Calculated properties

Calculations on Ni2CoP2O8 (space group P21) with PET-OMat corrected by r2SCAN+U yield a CTE anisotropy Δα (max − min over a, b and c) between 300 K and 1200 K, from MD using a DFT-corrected force field of 3.9 ×10⁻⁶ K⁻¹ and a magnitude of the mean CLTE, 300 K to 1200 K of 12.4 ×10⁻⁶ K⁻¹.
Calculations on Li4Ni3Co(PO4)4 (space group Pm) with PET-OMat corrected by r2SCAN+U yield a CTE anisotropy Δα (max − min over a, b and c) between 300 K and 1200 K, from MD using a DFT-corrected force field of 7.0 ×10⁻⁶ K⁻¹ and a magnitude of the mean CLTE, 300 K to 1200 K of 17.7 ×10⁻⁶ K⁻¹.
Calculations on orthorhombic gadolinium scandate with PET-OMat corrected by r2SCAN yield a CTE anisotropy Δα (max − min over a, b and c) between 300 K and 1200 K, from MD using a DFT-corrected force field of 6.3 ×10⁻⁶ K⁻¹ and a magnitude of the mean CLTE, 300 K to 1200 K of 10.5 ×10⁻⁶ K⁻¹.